First-principles data

Calculations on solute Zn atoms in Ta2N (space group P-31m) (rich limits from the elemental reference phases or the onset of spontaneous vacancy formation, neglecting secondary compound phases) with PBEsol on r2SCAN geometries (remark: the same calculation in r2SCAN missed its lab check) yield a Ta-rich equilibrium activation enthalpy of diffusion via V_Ta, with its most stable site as the zero of energy of 6.18 eV and an activation energy for Ta-vacancy-mediated diffusion at equilibrium under N-rich conditions, referenced to the most stable site of 4.60 eV.
With RPBE on r2SCAN geometries, we obtain for dissolved Sb in TaN (space group P-6m2) (rich limits set by the pure elements or spontaneous vacancies, ignoring other compounds) (remark: the same calculation in r2SCAN missed its lab check) a Ta-rich equilibrium activation enthalpy of diffusion via V_Ta, with its most stable site as the zero of energy of 6.09 eV and an activation energy for Ta-vacancy-mediated diffusion at equilibrium under N-rich conditions, referenced to the most stable site of 4.20 eV.